DFT results

Crystal  System  Theory  Remark  Harmonic O-H stretching frequency [cm⁻¹]  R_O-H [Å]  q_Bader(H) [e]
hydrogen interstitial defect in amorphous In-Al-Zn oxide of metal composition In:Al:Zn = 3:1:2  charge +1, as a hydroxyl whose O is bonded to Al at 1.97 Å, Zn at 2.05 Å, In at 2.25 Å, with the next O 1.56 Å from H  DFT-r2SCAN  a learned potential made the glass; this method's wavenumbers just missed their lab check  2804  1.009  0.63